Computed values

Formula & System & Theory & Remark & Result \\
\hline
7-cation-layer free-standing (100) slab of NaCl-type MgO (Fm-3m) & 3×3, bare, 1 Sr for Mg per cell (79 Å²), dopants in the cation layer just beneath the outermost one & r²SCAN+rVV10 & not checked against measurements; the k-mesh can miss a band edge & ionization energy (IE) on the side nearer the dopant atoms 5.50 eV; ionization energy at the surface far from the dopants 5.45 eV; electron affinity (E_vac − EC), near-dopant face 1.26 eV; electron affinity Eea of the film face away from the dopants 1.22 eV; computed VBM–CBM gap (counting any surface states) 4.24 eV \\
AlN (aluminum nitride) & C_N-Ti_Al, charge -1, spin 1/2, about Cs symmetry, nucleus: Al with 1 C at 1.89 Å and 3 N at 1.90 to 1.91 Å, 3.14 Å from the atom with the most spin, mean of 2 alike & hybrid DFT (HSE06) & the isotropic part lacks core polarization & smallest-magnitude principal component of A(²⁷Al) 5.62 MHz; principal ²⁷Al hyperfine coupling of second-largest magnitude 5.96 MHz; ²⁷Al principal hyperfine constant Aii (largest in magnitude) 8.83 MHz \\